Simulation summary

We ran r²SCAN on CaFeIO6 [P312] and found that its formation energy is -1.47 eV per atom.